Calculated properties

crystal  symmetry  system  functional  remark  result  measured
CuCo  P2/m  -  DFT-PBEsol  -  density of states within about 0.2 eV of the Fermi level 0.890 states/eV per atom; spin polarisation near the Fermi level -61.41 %; largest spin moment on one atom 1.538 μB  -
FeNi  Pm-3m  -  SCAN  -  density of states within about 0.2 eV of the Fermi level 1.183 states/eV per atom; mean Fermi velocity 3.390 10⁵ m/s; spin polarisation near the Fermi level -76.38 %; largest spin moment on one atom 3.030 μB  Fe0.5Ni0.5 (alloy, Fm-3m): ordered moment 2.6 μB (for Fe, neutron diffraction and magnetometry)
Nb2SrBaO6  P4/mmm  -  AM05  doubtful  density of states within about 0.2 eV of the Fermi level 0.247 states/eV per atom  -
RuNiCo  Imm2  constrained to the CoNiCu lattice  DFT-PBE  -  density of states within about 0.2 eV of the Fermi level 1.178 states/eV per atom; mean Fermi velocity 2.679 10⁵ m/s  -
TiZrSb2Br2  -  2D form, constrained to the ZrTiAs2Br2 lattice  revPBE  doubtful  density of states within about 0.2 eV of the Fermi level 0.553 states/eV per atom  -
CuGe3Te4  Cmmm  +1.6% uniaxial strain parallel to [001]  DFT-PBE  -  density of states within about 0.2 eV of the Fermi level 0.443 states/eV per atom; energy relative to the unstrained cell 1.305 meV/atom; uniaxial stress, positive in tension 1.099 GPa  -
TlWRb2F6  Fm-3m  -  vdW-DF-cx  -  density of states within about 0.2 eV of the Fermi level 1.593 states/eV per atom  -
AuInSb2  R3m  -  DFT-PBE  -  density of states within about 0.2 eV of the Fermi level 0.660 states/eV per atom; mean Fermi velocity 5.732 10⁵ m/s  -
Zr3Nb2N5  R-3m  -  optB86b-vdW  -  density of states within about 0.2 eV of the Fermi level 0.388 states/eV per atom  -
IrTaBa2O6  P4/mmm  -  optB88-vdW  -  density of states within about 0.2 eV of the Fermi level 0.272 states/eV per atom  -
NbZr3C4  R-3m  ε_biax = +1% in the (0001) plane  DFT-PBE  -  density of states within about 0.2 eV of the Fermi level 0.275 states/eV per atom; energy relative to the unstrained cell 3.838 meV/atom; mean in-plane stress, positive in tension 4.953 GPa  -
VTa4N5  I4/m  -  DFT-PBEsol  -  density of states within about 0.2 eV of the Fermi level 0.467 states/eV per atom; spin polarisation near the Fermi level 28.32 %; largest spin moment on one atom 1.360 μB  -